Calculated properties

formula & symmetry & system & method & remark & result \\
\hline
scission of the Si-N bond of Si(OH)$_{3}$-NHSiH$_{3}$ (a Si3N4 model cluster) by H$_{2}$F$_{3}$⁻ in aqueous solution & - & extra explicit waters: 3, etchant: 1 M, mechanism: associative & r2SCAN-D4/SMD//B3LYP-D4 & this method missed its lab check; the change with temperature is unreliable; ωB97M-V's Si-N barriers are far below those from measured etch rates & log10(k$_{Eyring}$/s⁻¹) per bond at 80 °C with 1 mol/L etchant 5.0 \\
gas-phase ion-pair production with cation rearrangement (e⁻ + C$_{2}$H$_{5}$Br → CH$_{2}$BrCH$_{2}$⁺ + H⁻ + e⁻) & - & parent molecule: bromoethane & CCSD(T)//ωB97X-D3(BJ) & not checked against measurements & thermochemical threshold E$_{th}$(0 K) 11.12 eV \\
hydroxylated α-Al$_{2}$O$_{3}$(0001) (15.3 bridging OH/nm²) & - & band of the bend of OH bonded to two Al (the 3rd highest in wavenumber of 3 such; one mode per cell) at the reacting site before the step O-H* + MoCl5 → O-MoCl4* + HCl, cell area 1.4 nm² & PBEsol & such values missed their lab check in r2SCAN+rVV10; less sure, as it couples to atoms that were held & wave number (harmonic) 737 1/cm \\
diamond cubic Si & Fd-3m & Bi on Si's site next to Zn on Si's site, net spin 1 μB at charge 0 and 0 μB at charge -1 & DD-r2SCAN & - & mass-weighted structural difference ΔQ = (Σ m$_{i}$ ΔR_i²)^½ between charge states 0 and -1 1.19 amu^½ Å; maximum displacement of any atom between the q = 0 and q = -1 geometries 0.07 Å \\
substitutional Zr on the Mo site next to Se vacancy in freestanding 2H-MoSe$_{2}$ monolayer & - & - & dielectric-dependent range-separated hybrid r2SCAN & such values missed their lab check & (+/0) thermodynamic transition level above the valence band edge 0.19 eV; donor ionization energy (+/0) 2.25 eV; (+1/0) charge transition level relative to the vacuum level -5.80 eV; acceptor ionization energy (0/−) 1.00 eV; (0/−) thermodynamic transition level below the conduction band edge 1.43 eV; (0/-1) charge transition level relative to the vacuum level -4.98 eV \\
tetragonal P42/nmc HfO$_{2}$ with Gd substituting 6.25% of the cation sites and charge-compensating vacancies on 1.56% of the O sites & - & coherent with the (111) plane of the polar phase at -3% biaxial strain, in its own most stable orientation, one SQS supercell (Hf$_{30}$Gd$_{2}$O$_{63}$) & PBEsol & not checked against measurements; the tetragonal cell is distorted, and is tetragonal only on average & orientationally averaged ε$_{∞}$ 4.92 \\
amorphous SiO2 with 4.1 OH per nm² & - & etch step (*O)3SiF + CF2(g) → (*O)2SiF-CF2-*O (CF2 inserting into the Si-O back bond), at a site with one Si that starts bonded to F at 1.56, O at 1.61, O at 1.62 and O at 1.63 Å, whose 1.61 Å bond breaks, 1.45 nm² cell & r2SCAN+rVV10 & one patch of a glass that a learned potential made; one site of one small amorphous model; the surface is metastable, as it has a lower form; charges from the smooth valence density & transition-state Bader charge summed over all atoms of the incoming gas -0.09 e; combined Bader charge of the atoms originally in the gas phase, with the products still adsorbed -0.13 e \\
H-passivated Si(110) & - & neutral In atom on Si's site, 1.25 nm² supercell & HSE06-D3(BJ)//r2SCAN+rVV10 & its electronic state is in doubt; its k-points omit Γ, so the gap may be too wide & calculated gap of the thin slab with its surface states (with In in the top atomic layer) 0.26 eV; highest occupied level of the slab (with In in the top atomic layer, relative to vacuum) -5.39 eV; lowest unoccupied level of the slab (with In in the top atomic layer, relative to vacuum) -5.13 eV; calculated gap of the thin slab with its surface states (with In in the second atomic layer) 0.28 eV; highest occupied level of the slab (with In in the second atomic layer, relative to vacuum) -5.23 eV; lowest unoccupied level of the slab (with In in the second atomic layer, relative to vacuum) -4.95 eV \\
an isolated pair of neutral Mo and Lu atoms & - & lowest electronic state found, relative to the separate atoms & scalar-relativistic PBE0 & not checked against measurements & interaction potential at an internuclear distance of 0.8 Å 584.4 eV; interaction potential at an internuclear distance of 0.9 Å 347.4 eV; interaction potential at an internuclear distance of 1 Å 208.4 eV; interaction potential at an internuclear distance of 1.1 Å 126.8 eV; interaction potential at an internuclear distance of 1.2 Å 78.10 eV; interaction potential at an internuclear distance of 1.3 Å 48.29 eV \\
hydroxylated monoclinic HfO2(-111), with 2.3 terminal OH and 2.3 bridging OH per nm² & - & N atom (in C3H8HfN; bonded to 2 C and Hf) of the adsorbed product of the step O-H* + (O)2Hf(NEtMe)2* → (O)3Hf(NEtMe)* + HNEtMe (earlier: Hf(NEtMe)4 binds at O-H and loses NEtMe as HNEtMe, then the grafted group loses NEtMe as HNEtMe to another O-H), coverage 0.76 per nm² & r2SCAN ΔSCF on r2SCAN+rVV10 geometries & not checked against measurements; the product may have lower forms & binding-energy offset of the N 1s photoemission line from that of N bonded to one Hf and 2 C in Hf(NMeEt)4 gas 0.08 eV; initial-state term ΔE$_{init}$ of the N 1s binding-energy shift from N with 2 C and one Hf as nearest neighbours in Hf(NEtMe)4 vapour 0.77 eV; N 1s core-level shift (final-state part only) vs. N bonded to 2 C and Hf in gas-phase tetrakis(ethylmethylamino)hafnium -0.69 eV \\
wet-etch step in which HCl in water breaks the Si-O bond of the SiO$_{2}$ cluster model Si(OSiH$_{3}$)$_{3}$-OH & - & associative route in 1 M pre-associated etchant with 3 extra explicit solvent waters, an alternative to the lowest-lying route located & PBE0-D3(BJ)/SMD//B3LYP-D4 & this method missed its lab check & activation free energy at 25 °C (largest rise from the reactants or any earlier minimum) 87.6 kJ mol⁻¹ \\
substrate-free ZrO$_{2}$ film 8 cation layers thick, cut parallel to the (110) plane of the cubic Fm-3m crystal & - & uncovered surfaces & HSE06 on r2SCAN+rVV10 geometries & not checked against measurements & parent bulk phase energy with the monoclinic (P21/c) bulk set to zero 169.9 meV per cation \\
β-Si$_{3}$N$_{4}$(0001) covered with NH$_{2}$ (6.0 nm⁻²) and NH (6.0 nm⁻²) & - & band of the bend of CH bonded to two C and Hf (mixed with the C-C stretch of CH bonded to two C and Hf; the 3rd highest in wavenumber of 5 such; 2 modes per cell) at the reacting site after the step N-H* + HfCp(NMe2)3 → N-Hf(C5H5)(NMe2)2* + HNMe2, cell area 1.5 nm² & PBEsol & such values missed their lab check in r2SCAN+rVV10; the product may have lower forms & mean harmonic wavenumber weighted by IR intensity 1001 1/cm \\
H loss from Ta(NH$_{2}$)I$_{2}$* to give Ta(NH)I$_{2}$* and H* on the N-terminated (10$\bar{1}$1) facet of epsilon-TaN & - & - & optB88-vdW//rev-vdW-DF2 & this method puts whole depositions too far uphill & energy change of the surface reaction, each species adsorbed on its own -1.44 eV \\
coherent, periodic (111) multilayer of perovskite-phase SrTiO$_{3}$ and CaHfO$_{3}$ & - & 3 and 1 cation planes in turn, stress-free, space group R3, pseudocubic axes a ≤ b ≤ c & r2SCAN+rVV10 & not checked against measurements; omits the quantum motion that keeps real SrTiO3 non-polar & average Ti polar off-centering along a 0.055 Å; avg. Ti polar shift ∥ b 0.055 Å; average polar displacement of Ti along c 0.055 Å \\
Ir(111), with a quarter layer of O in fcc hollows (2×2) & - & surface O atom (bonded to 3 Ir, and to Hf of the adsorbate; 0.1 Å above the adsorbate-free surface's top heavy atom) beside intact adsorbed Hf(NMe2)4, coverage 0.98 per nm² & RPBE ΔSCF on r2SCAN+rVV10 geometries & its lab check passed, but had no case like this & binding energy E$_{b}$ of the oxygen 1s level with respect to the Fermi energy after calibration to one experimental line 530.50 eV \\
amorphous Ga-Zn oxide (Ga:Zn = 2:1) & - & O atom (bonded to 2 Ga and 1 Zn; 3.53 Å from the defect) at interstitial H (charge -1; as H on metal; nearest metals Ga at 1.6 Å, Ga at 2.1 Å, Ga at 2.9 Å, Zn at 3.1 Å and Zn at 3.2 Å) & HSE06 on r2SCAN geometries & such values missed their lab check; a learned potential made the glass; usually not the lowest form at this charge; includes a lasting rearrangement of the glass & ¹⁷O quadrupolar coupling constant C_Q 3.91 MHz \\
monoclinic HfO2(001) between Ti3AlC(001) electrodes & - & Hf atom (bonded to 6 O at 2.01 to 2.49 Å and 1 Al at 3.08 Å; 2.8 Å into the monoclinic HfO2(001) from the electrode's outer plane) in a stack & LAK ΔSCF on r2SCAN geometries & atoms' shifts narrowly missed their lab check; one small model of the interface; the stack's own moments are left out; a final state screened by an electron from the metal, up to 1 eV under the poorly screened one; the oxide's binding energies are probably too high & Hf 4f core-level shift relative to the free HfF$_{4}$ molecule (solid BE from E$_{F}$, molecular BE from E$_{vac}$) -8.41 eV \\
silicon carbide & F$\bar{4}$3m & ISF lying in the (111) plane, 10×10²⁰ h⁺/cm³ in the valence band & HSE06 on r2SCAN geometries & not checked against measurements; the cell has little or no gap & fault energy per unit area -2.7 mJ/m² \\
decomposition of adsorbed SiHOC(CH$_{3}$)(CHC(CH$_{3}$)(O)) to adsorbed acetylacetonate and adsorbed SiH on the silicon-terminated (011) surface of IrSi (indexed with b < a < c) & - & acac: acetylacetonate & harmonic transition-state theory on optB88-vdW//rev-vdW-DF2 & the same calculation in rev-vdW-DF2 missed its lab check on barriers; a much lower path may exist & log10(k$_{f}$/s⁻¹) at 200 °C 1.3; log10(k$_{f}$/s⁻¹) at 300 °C 3.6; log10(k$_{f}$/s⁻¹) at 400 °C 5.3; log10(k$_{rev}$/s⁻¹) at 300 °C, per site at unit coverages 12.1 \\
single Rh adatom on bare wurtzite ZnO(10-10) & - & - & transition-state theory on PBEsol with r2SCAN+rVV10's prefactor & the same calculation in r2SCAN+rVV10 missed its lab check on barriers & hop frequency per pathway in the easiest direction at 25 °C 490000 s⁻¹; hop frequency per pathway in the easiest direction at 100 °C 1e+07 s⁻¹; hop frequency per pathway in the easiest direction at 250 °C 3.2e+08 s⁻¹; hop frequency per pathway in the easiest direction at 400 °C 2.2e+09 s⁻¹ \\
C$_{2}$H$_{2}$ adsorbed on Si-terminated PtSi(011) (axes b < a < c) & - & - & detailed balance with unit sticking on rev-vdW-DF2 & this method missed its lab check on binding energies & log₁₀ of the desorption rate coefficient in s⁻¹ at 200 °C -6.7; log₁₀ of the desorption rate coefficient in s⁻¹ at 300 °C -2.6; log₁₀ of the desorption rate coefficient in s⁻¹ at 400 °C 0.3 \\
amorphous TiO2 with 4.1 OH per nm² & - & reaction O-H* + MoO2Cl2 → O-MoO2Cl* + HCl at a full inhibitor layer of ethanol (bound by EtOH + OH* → C2H5O* + H2O; 4.1 per nm²), less one molecule per cell,, 1.46 nm² cell, gas at 10 Pa & transition-state theory on rev-vdW-DF2//r2SCAN+rVV10 & not checked against measurements; from a constrained structure, not a true saddle; one patch of a glass that a learned potential made; the products lie above the transition state; with estimated vibrations & log10[k(400 °C)/s⁻¹] for the adsorbed precursor state reacting 4.8 \\
non-crystalline In-Ga oxide of metal composition In:Ga = 2:1 & - & Ga atom (bonded to 4 O; 3.48 Å from the defect) at interstitial H (charge -1; as H on metal; nearest metals In at 1.8 Å, In at 2.2 Å, Ga at 2.3 Å, In at 2.6 Å and Ga at 3.5 Å) & r2SCAN & such values missed their lab check; a learned potential made the glass; usually not the lowest form at this charge & quadrupole interaction constant C_Q of the ⁷¹Ga nucleus 16.6 MHz; asymmetry η$_{Q}$ of the quadrupole coupling tensor 0.83 \\
RP-structured Sr$_{3}$Ti$_{2}$O$_{7}$ & - & (001) film at +3% biaxial strain, space group Cmc21, the ideal Ruddlesden-Popper cell's axes a ≤ b, single domain at 0 K and fixed strain & r2SCAN+rVV10 with PBEsol's Born charges and ε∞ & this method missed its lab check; the cell is polar, so this may be a frozen ferroelectric's response & average static permittivity ⟨ε$_{s}$⟩ 48.7; static ε$_{r}$ perpendicular to the film surface 21.5; static relative permittivity along the a axis 62.3; static dielectric tensor component ε$_{bb}$ 62.3; static relative permittivity along the c axis 21.5 \\
Hf$_{0.5}$Zr$_{0.5}$O$_{2}$/SiO$_{2}$ (IL)/Si(001) & - & Si atom (bonded to 3 O at 1.61 to 1.66 Å and 1 Si at 2.51 Å; 1.2 Å from the defect's centre; 2.4 Å into the amorphous SiO2 from the Si/SiO2 interface at the channel's upper face) at an O vacancy (charge 0; 2.2 Å into the amorphous SiO2 from the Si/SiO2 interface at the channel's upper face) in a stack & HSE06 ΔSCF & atoms' shifts narrowly missed their lab check; one small model of the interface; the frozen core made Si's shifts 12% too large in test molecules; includes this model's interface dipole & BE(Si 2p) − mean BE(Si 2p inside defect-free Si) 3.07 eV \\
surface step Al(Me-amd)(CH$_{3}$)$_{2}$* → Al(CH$_{3}$)$_{2}$* + Me-amd* on the Al/Sc-terminated Al$_{3}$Sc(111) surface & - & Me-amd: N,N'-dimethylacetamidinate & harmonic transition-state theory on RPBE//rev-vdW-DF2 & the reactant is unbound in this method, so this means little & log10(k$_{f}$/s⁻¹) at 200 °C 6.1; log10(k$_{f}$/s⁻¹) at 300 °C 7.2; log10(k$_{f}$/s⁻¹) at 400 °C 8.0 \\
cubic gallium phosphide & - & Co on the Ga site (Co$_{Ga}$), RTA at 300 K, q = -1, S = 3/2, n$_{def}$ = 1×10²⁰ cm⁻³, without phonon–carrier scattering & r2SCAN + T-matrix and Boltzmann transport & this method missed its lab check on dopants that give free carriers; the defect's scattering is probably a little low; leaves out scattering by the defect's spin or reorientation; the change in the bonds probably reaches beyond the atoms calculated & phonon frequency at 50% thermal conductivity accumulation 2.0 THz; phonon MFP at 50% thermal conductivity accumulation 750 nm \\
CH$_{2}$C(NH$_{2}$)NH$_{2}$ on the mixed nickel/silicon-terminated NiSi (111) surface & - & - & r2SCAN+rVV10//rev-vdW-DF2 & the same calculation in rev-vdW-DF2 missed its lab check on binding energies & Gibbs adsorption energy within the harmonic approximation at 200 °C and 10 Pa -1.16 eV; Gibbs adsorption energy within the harmonic approximation at 300 °C and 10 Pa -0.88 eV; Gibbs adsorption energy within the harmonic approximation at 400 °C and 10 Pa -0.59 eV \\
isolated neutral Li–O atom pair & - & most stable electronic state found & scalar-relativistic r2SCAN & - & highest occupied one-electron energy level at an internuclear separation of 0.25 Å -2.90 eV; highest occupied one-electron energy level at an internuclear separation of 0.3 Å -3.12 eV; highest occupied one-electron energy level at an internuclear separation of 0.35 Å -3.32 eV; highest occupied one-electron energy level at an internuclear separation of 0.4 Å -3.48 eV; highest occupied one-electron energy level at an internuclear separation of 0.45 Å -3.59 eV; highest occupied one-electron energy level at an internuclear separation of 0.5 Å -3.66 eV \\
the aqueous oxidation of the Si-H bond of Si(NH2)3-H (a cluster model of hydrogen-rich nitride or polysilazane) by H2O2 & - & 3 further explicit waters, etchant at 1 mol/L, multistep oxidation & ωB97M-V/C-PCM//B3LYP-D4 & this method missed its lab check; in ωB97M-V/SMD it lies below a neighboring minimum, so is no barrier from that side & ΔG$_{TS4}$ relative to the sum of the isolated reactants (transfer of 2 H, T = 25 °C) 54.6 kJ mol⁻¹ \\
gaseous CoCp(C2H4)2⁺ & - & doublet, cation of: (cyclopentadienyl)bis(ethylene)cobalt & B2GP-PLYP-D3(BJ)//ωB97X-D3(BJ) & spin-contaminated & quartet–doublet electronic energy gap (E$_{Q}$ − E$_{D}$) 0.56 eV \\